Computed values

crystal	case	theory	remark	result
bare m-HfO2(-111) surface	C atom (bonded to 3 H and N, and to Hf of the surface) of intact adsorbed ZrCp(NMe2)3, coverage 0.76 × 10¹⁴ cm⁻²	r2SCAN ΔSCF on r2SCAN+rVV10 geometries	not checked against measurements	C 1s BE shift vs. C bonded to 3 H and N in ZrCp(NMe2)3(g) 0.14 eV; initial-state part of the C 1s shift (relative to C bonded to 3 H and N in gaseous ZrCp(NMe2)3) 1.54 eV; final-state C 1s core-level shift contribution relative to the C bonded to 3 H and N in free ZrCp(NMe2)3 molecules -1.40 eV
dried amorphous SiO2, with strained, exposed Si and 1.4 free OH per nm²	C atom (bonded to 2 H and 2 C; C-C 1.52 to 1.54 Å) of intact adsorbed (benzene)(1,3-cyclohexadiene)ruthenium, coverage 0.69 per nm²	PBEsol ΔSCF on r2SCAN+rVV10 geometries	not checked against measurements; one small patch, and a learned potential made the glass; the surface is metastable, as it has a lower form	core-level C 1s binding-energy shift (relative to C bonded to 2 H and 2 C in gaseous Ru(C6H6)(chd)) 1.01 eV